C₂₀H₁₈FeO [P2₁] was studied in r²SCAN+rVV10, where its EFG tensor eigenvalue Vzz for Fe equals 11.6 ×10²¹ V/m², its iron electric field gradient (EFG) asymmetry parameter equals 0.05, its EFG tensor eigenvalue Vzz for O equals -18.9 ×10²¹ V/m², its oxygen electric field gradient (EFG) asymmetry parameter equals 0.92, its O quadrupolar coupling constant CQ (absolute value) equals 11.7 MHz and its highest ν_NQR(O) equals 3.14 MHz.
Ti₂Er₂O₇ pyrochlore was studied in r²SCAN, where its EFG tensor eigenvalue Vzz for Ti equals 4.92 ×10²¹ V/m², its titanium electric field gradient (EFG) asymmetry parameter equals 0.00, its Ti quadrupolar coupling constant CQ (absolute value) equals 29.4 MHz and its highest ν_NQR(Ti) equals 6.29 MHz.
Within r²SCAN, Zn₆Ag₆Mg [Immm] is found to have an EFG tensor eigenvalue Vzz for Mg of 0.74 ×10²¹ V/m², a magnesium electric field gradient (EFG) asymmetry parameter of 0.33, a Mg quadrupolar coupling constant CQ (absolute value) of 3.57 MHz and a highest ν_NQR(Mg) of 1.05 MHz.
Within r²SCAN+rVV10, Hg₂Ag₂I₃ [C2/m] is found to have an EFG tensor eigenvalue Vzz for Ag of 3.22 ×10²¹ V/m² and a silver electric field gradient (EFG) asymmetry parameter of 0.59.